Simulation summary

Within r2SCAN, cleavage through a sheet of interstitial H in the (110) plane of cubic InP in F-43m (H at 2.03 atoms per nm² = 1 per 2 primitive cells of the plane, no net charge, fracture between atomic planes spaced 2.09 Å, In+P-terminated on both sides) (remark: on a k-mesh that may miss the band edges) is found to have a calculated band gap at a rigid opening of 2.2 Å of 0.00 eV. the gas-phase dissociation SbH(tBu)2⁺ → Sb(tBu)2⁺ + H was studied in ωB97M-V//ωB97X-D3(BJ) (remark: not checked against measurements), where its dissociation energy at 0 K equals 2.28 eV. Within r²SCAN molecular dynamics, the recoil ejection of SiCl3 from the surface of bare p(2×2) buckled-dimer (100) surface of silicon modified by adding 13.5 chlorine atoms per square nanometer (SiCl3 with 1 Si-Si bond to the surface given a translational kick straight out along the normal, its Si starting 1.88 Å under the highest atom, in a 1.18 nm² cell at 0 K) (remark: not checked against measurements) is found to have an estimated asymptotic outward kinetic energy of Si2Cl5 for an initial recoil energy of 3.634 eV of 0.16 eV and an estimated asymptotic outward kinetic energy of Si2Cl5 for an initial recoil energy of 4.048 eV of 0.61 eV. a free-standing (101) film of 6 cation layers cut from tetragonal (P42/nmc) ZrO2 (indexed on a 3.6 × 3.6 × 5.2 Å cell, bare, doped with 1 Al for Zr and 1 F for O per 45 Å² cell, dopants in the outermost cation layer) was studied in PBEsol on r²SCAN+rVV10 geometries (remark: not checked against measurements), where its doping energy per Al atom with corundum Al2O3 and HF as reservoirs, forming monoclinic ZrO2 and H2O equals -0.728 eV per Al and its change in vacuum-level discontinuity on dopant incorporation (surface near the dopants minus remote surface) equals 0.10 eV. Within HSE06 on r²SCAN geometries, a Ga atom (bonded to 4 O; 2.96 Å from the defect) at an O vacancy (charge +2; the missing O was bonded to 2 Ga and 1 Zn; nearest metals Ga at 1.6 Å, Ga at 2.4 Å, Zn at 2.7 Å, Ga at 3.0 Å and Ga at 3.5 Å) in amorphous In-Ga-Zn oxide (In:Ga:Zn = 1:4:1) (remark: such values missed their lab check; a learned potential made the glass; includes a lasting rearrangement of the glass) is found to have a C_Q(⁷¹Ga) of -12.8 MHz. A Zn atom (bonded to 4 O; 2.81 Å from the defect) at an O vacancy holding one H (charge +1; as H on metal; the missing O was bonded to 1 Ga and 3 Zn; nearest metals Zn at 1.9 Å, Ga at 2.0 Å, Zn at 2.0 Å, Zn at 2.4 Å and Zn at 3.1 Å) in amorphous gallium zinc oxide with an atomic Ga:Zn ratio of 1:5 was studied in r2SCAN (remark: such values missed their lab check; a learned potential made the glass), where its QCC C_Q for Zn-67 equals 16.8 MHz and its electric field gradient asymmetry parameter equals 0.86. Within BEEF-vdW on rev-vdW-DF2 geometries, an ordered monolayer of the thiol C10H5F17S (R-SH → RS* + ½ H2, R = 1H,1H,2H,2H-perfluorodecyl) on (0001) face of bare titanium (2.69 molecules/nm², 1 per cell) (remark: this kind of calculation missed its lab check; r2SCAN+rVV10's magnetism here may be an artefact; such changes were mostly too negative; without spin, though the layer may be magnetic) is found to have a ΔWF upon coating of -0.80 eV. MoO2I2* → MoO2I* + I* on Mo(110) precovered with 14.3 Zn/nm² (slab cell with a surface area of 1.12 nm²) was studied in rev-vdW-DF2 (remark: this method missed its lab check on clean surfaces' barriers), where its apparent activation barrier, referenced to the gas-phase reactant equals -1.59 eV and its coverage-induced shift of the transition-state energy from its clean-surface value, both relative to the gas phase equals 4.34 eV.